Crystal  Space group  Theory  Result
KCa2BiCl8  P2/m  r2SCAN+rVV10  theoretical smallest direct gap 4.02 eV; theoretical band gap with SOC 3.12 eV
tetragonal HgCu<sub>2</sub>SiS<sub>4</sub>  I-42m, tetragonal  r2SCAN meta-GGA  m<sub>n</sub>* parallel to the (001) plane 0.19 m0; c-axis electron effective mass 0.27 m0
monoclinic Zr<sub>2</sub>AmF<sub>12</sub>  C2/m, monoclinic  r2SCAN meta-GGA  number of 2p electrons per fluorine atom in filled states 5.5; mean energy of the filled fluorine 2p states measured from the valence band edge -2.57 eV
cubic ScKCs<sub>2</sub>Br<sub>6</sub>  Fm-3m, cubic  r2SCAN+rVV10  formation energy from the elements -2.0 eV per atom